Computed values

compound & space group & case & method & remark & result \\
\hline
hydroxylated bixbyite In$_2$O$_3$(111) [3.4 bridging OH nm⁻², 2.3 OH nm⁻² → Br] & - & removal of one surface atom as InBr3(g), periodic surface cell, 1.78 nm² in area & HSE06//r²SCAN+rVV10 & not checked against measurements; an upper bound & minimum removal energy over the sites sampled, any ligands coming from the surface 6.95 eV \\
alpha-quartz SiO2 & P3221 & Al on Si's site, charge +1, spin 1, about C2 symmetry, nucleus: Al with 4 O at 1.67 to 1.80 Å, part of the defect, 1.8 Å from the atom with the most spin & r²SCAN on HSE06 geometries & HSE06, which gave the structure, may spread the hole too far; the isotropic part lacks core polarization & ²⁷Al Fermi contact coupling A$_{iso}$ -23.4 MHz; ²⁷Al dipolar hyperfine coupling b (A$_∥$ = a$_{iso}$ + 2b) -0.41 MHz \\